{"compound": "WSeS", "space_group": "P-3m1", "method": "r2SCAN+rVV10", "compliances at 0 K (S11 + S12) [1/TPa]": 3.68, "compliances at 0 K (S13) [1/TPa]": -0.79, "compliances at 0 K (S33) [1/TPa]": 21.4}